Simulation summary

compound	functional	theoretical E_gap [eV]	expt.
brookite TiO2	DFT-HSE06	3.76	band gap 3.23 eV (brookite)